{"formula": "BiMoTi₄", "sg": "C2/m", "xc": "PET-MAD-S 1.6 (machine-learned potential)", "Voigt–Reuss–Hill shear modulus [GPa]": 49.61, "Young's modulus (Voigt–Reuss–Hill average) [GPa]": 130.5, "ν_VRH": 0.315, "polycrystalline longitudinal elastic wave velocity v_l [km s⁻¹]": 4.872, "polycrystalline shear wave velocity [km s⁻¹]": 2.531, "θ_D from elastic constants [K]": 323.3}
{"formula": "GeOSr₃", "sg": "Pnma", "case": "germanium-site selenium, 1 in 8", "xc": "PBEsol+D3(BJ)", "remark": "doubtful", "total magnetic moment per cell [Bohr magnetons]": 0.180, "largest on-site spin moment [Bohr magnetons]": 0.023}
{"formula": "Al₃Pd₄Ti", "sg": "R3̄m", "case": "(112̄0) face, 6.5 Å film", "xc": "HSE12", "remark": "doubtful: it includes the strain energy of another functional's geometry", "γ_surf [J/m^2]": 1.46}
{"formula": "ordered Sc₀.₆₂₅In₀.₃₇₅N", "sg": "Pmmm", "case": "neutral scandium vacancy (site 2 of 2), 32-atom cell, from the pure elements", "xc": "AM05", "remark": "doubtful: it includes the strain energy of another functional's geometry", "energy of formation [eV]": 9.09}
{"formula": "L12 Au₃Cu", "case": "copper-site aluminum, 1 in 8", "xc": "HSE06", "ΔE_sub [eV]": -0.77}
{"formula": "Ta₅TiW₆", "sg": "Immm", "xc": "r2SCAN+SOC", "electronic density of states near the Fermi level (within about 0.4 eV) [states/eV per atom]": 0.885}
{"formula": "In7GaAs8", "sg": "I-4m2", "case": "Al substituting for In (site 3 of 3), 1 in 14", "xc": "PBEsol", "lattice parameter a [angstrom]": 8.514, "c lattice constant [angstrom]": 11.99, "mean distance between the dopant and its 4 nearest neighbours [angstrom]": 2.474, "ΔV_atom/V_atom [%]": -1.365}
{"formula": "Ta3Nb2Pt", "sg": "Cmmm", "xc": "MACE-MPA-0 (machine-learned potential)", "bulk modulus [GPa]": 226}
{"formula": "La₄SbTe₃", "sg": "C2/m", "xc": "r2SCAN", "mean atomic volume [Å³ per atom]": 34.5}
{"formula": "Al₄As₃GaP₂", "sg": "R3m", "case": "neutral arsenic vacancy (site 3 of 3), 70-atom cell, from the pure elements", "xc": "HSE06", "remark": "doubtful: it includes the strain energy of another functional's geometry", "energy of formation [eV]": 4.15}
{"formula": "AsNa₂Tl", "sg": "P2₁/m", "xc": "evGW@r2SCAN", "computed max. energy gap near E_F [eV]": 0.438, "computed ε(lowest unoccupied) − ε(highest occupied) [eV]": 0.438}
{"formula": "Ca3Pt2In3", "sg": "P-62m", "case": "(10-10) surface, 19.1 Å film", "xc": "HSEsol", "remark": "doubtful", "electronic density of states near the Fermi level (within about 0.2 eV) [states/eV per atom]": 0.465}
{"formula": "AlGa₂Mn₃", "sg": "Cmmm", "case": "(100) face, 7.6 Å film", "xc": "r2SCAN", "work function φ [eV]": 4.49}
{"formula": "Ge₃SeSn₂Te₄", "sg": "R3m", "xc": "PBEsol", "E_f [eV atom⁻¹]": -0.20}
{"formula": "Cd₇Se₃Te₄", "sg": "P1", "case": "tellurium-site antimony (site 2 of 4), 1 in 8", "xc": "r2SCAN", "ΔE_sub [eV]": 1.73}
{"formula": "HfSnS2Se2", "sg": "C2/m", "case": "In substituting for Sn (next to 4 S and 2 Se), 1 in 4", "xc": "LDA", "remark": "doubtful: the moment doesn't fit the electron count, so bands are partly filled on this k-mesh", "total magnetic moment per cell [Bohr magnetons]": 0.821, "largest on-site spin moment [Bohr magnetons]": 0.177}
{"formula": "ordered CdSe₀.₁₂₅Te₀.₈₇₅", "sg": "Pmm2", "xc": "LDA", "remark": "doubtful: it includes the strain energy of another functional's geometry", "E_f [eV atom⁻¹]": -0.29}
{"formula": "Ba2Ti6O13", "sg": "C2/m", "case": "Y substituting for Ba, 1 in 4", "xc": "r2SCAN+D3(BJ)-ATM", "electronic density of states near the Fermi level (within about 0.4 eV) [states/eV per atom]": 0.317}
{"formula": "Ba₂H₂S", "sg": "P3̄m1", "xc": "PBEsol", "mean atomic volume [Å³ per atom]": 24.9}
{"formula": "gadolinium indate", "sg": "P6₃cm", "case": "indium-site manganese, 1 in 6", "xc": "r2SCAN", "total magnetic moment per cell [Bohr magnetons]": 46, "largest on-site spin moment [Bohr magnetons]": 6.927}
{"formula": "Fe₂Pb₃Sn", "sg": "Fmm2", "xc": "r2SCAN", "E_f [eV atom⁻¹]": 0.25}
{"formula": "Al₉CoMoNb", "sg": "P312", "case": "aluminum-site silver (site 3 of 4), 1 in 27", "xc": "LDA", "electronic density of states near the Fermi level (within about 0.4 eV) [states/eV per atom]": 0.700}
{"formula": "ZrGe2O6", "case": "(10-11) film, about 12 Å thick (on the ordered crystal's own axes), with Se for the outermost O", "xc": "HSEsol+SOC", "ionization energy [eV]": 6.84}
{"formula": "antiferrodistortive STO", "case": "strontium-site lanthanum, 1 in 8", "xc": "LDA+U", "remark": "doubtful", "total magnetic moment per cell [Bohr magnetons]": 0.434, "largest on-site spin moment [Bohr magnetons]": 0.056}